DFT results

Os₄TaZrSc₂ (P4/mmm)
functional: r2SCAN meta-GGA
density: 14.12 g/cm³
energy above competing phases: -6 meV/atom
cohesive energy: 7.36 eV/atom
states at Fermi level: 0.25 per eV per atom

As2S9 (R32)
functional: r2SCAN meta-GGA
density: 1.79 g/cm³
energy above competing phases: 45 meV/atom
cohesive energy: 2.97 eV/atom